Simulation summary

r2SCAN predicts that tetragonal AlRu₃Ti₂ in No. 123 has a modulus of elasticity in shear of 112 GPa, a Young's modulus of elasticity of 289 GPa, a Poisson coefficient of 0.29, a density ρ of 8.40 g/cm^3, a bulk modulus of 228 GPa and an A^U of 0.31.